First-principles data

## PbPo [No. 225]
HSE06 results
calculated minimum vertical gap between the valence and conduction bands: 0.65 eV

## YRuBeB [Pna21]
HSE06 results
calculated minimum vertical gap between the valence and conduction bands: 0.42 eV

## CuBe2BSe4 [No. 121]
r²SCAN+rVV10 results
calculated minimum vertical gap between the valence and conduction bands: 2.41 eV

## ZnCl2 (zinc chloride) [No. 72]
HSE06+D3 results
calculated minimum vertical gap between the valence and conduction bands: 5.68 eV
mass density: 2.94 g/cc
formation energy with respect to competing phases: 45 meV atom⁻¹
experimental value: ZnCl2 (phase not stated): density = 2.91 g/cm³ (specific gravity)